Calculated properties

harmonic transition-state theory on optB88-vdW//rev-vdW-DF2 gives the reaction Ti(Cp)* → Ti(cyclo[CCHCHCHCH])* + H* on Al-terminated Al3Ti(110) (remark: the same calculation in rev-vdW-DF2 missed its lab check on barriers) a 200 °C forward rate constant, log10(k/s⁻¹) of -4.7, a 300 °C forward rate constant, log10(k/s⁻¹) of -1.8, a 400 °C forward rate constant, log10(k/s⁻¹) of 0.3 and a base-10 logarithm of the per-site reverse rate constant in s⁻¹ at 300 °C and unit coverages of 3.5.
harmonic transition-state theory on r2SCAN+rVV10//rev-vdW-DF2 predicts that Pt–O bond cleavage in adsorbed PtO on Pt(111), leaving Pt* and O* (remark: the same calculation in rev-vdW-DF2 missed its lab check on barriers; the barrier may be far too high, as the path may not begin at the reactant's lowest pose) has a 200 °C forward rate constant, log10(k/s⁻¹) of 5.7, a 300 °C forward rate constant, log10(k/s⁻¹) of 6.8, a 400 °C forward rate constant, log10(k/s⁻¹) of 7.6 and a base-10 logarithm of the per-site reverse rate constant in s⁻¹ at 300 °C and unit coverages of 5.2.
harmonic transition-state theory on r2SCAN+rVV10//rev-vdW-DF2 gives the reaction Ru(PhEt)(chd)* → Ru(cyclo[CH2CHCHCHCHCH])(PhEt)* + H* on Ru(0001) precovered with 5.0 O per nm² (1.59 nm² cell, PhEt: ethylbenzene, chd: 1,3-cyclohexadiene) (remark: the same calculation in rev-vdW-DF2 missed its lab check on clean surfaces' barriers; may be too fast, as any rise to the separated fragments isn't counted) a 200 °C forward rate constant, log10(k/s⁻¹) of -2.4, a 300 °C forward rate constant, log10(k/s⁻¹) of 0.3 and a 400 °C forward rate constant, log10(k/s⁻¹) of 2.2.
harmonic transition-state theory on r2SCAN+rVV10//rev-vdW-DF2 predicts that the splitting of surface-bound PO into adsorbed oxygen and phosphorus atoms on Al/Ir-terminated IrAl(110) (remark: the same calculation in rev-vdW-DF2 missed its lab check on barriers) has a 200 °C forward rate constant, log10(k/s⁻¹) of 6.6, a 300 °C forward rate constant, log10(k/s⁻¹) of 7.7, a 400 °C forward rate constant, log10(k/s⁻¹) of 8.5 and a base-10 logarithm of the per-site reverse rate constant in s⁻¹ at 300 °C and unit coverages of 6.7.